DFT results

## SiO2 (amorphous, surface OH: 4.1 nm⁻²), band of the bend of OH bonded to Si (mixed with the Si-O stretch of OH bonded to Si; motion of the slab's own bonds; the 3rd highest in wavenumber of 3 such; one mode per cell) at the reacting site after the step O-H* + SiH3(NiPr2) → O-SiH3* + HNiPr2, computational cell 1.5 nm² in area
r²SCAN+rVV10 results
remark: not checked against measurements; one small patch, and a learned potential made the glass; the product may have lower forms; less sure, as it couples to atoms that were held
infrared intensity per cell for polarization perpendicular to the surface: 43 km/mol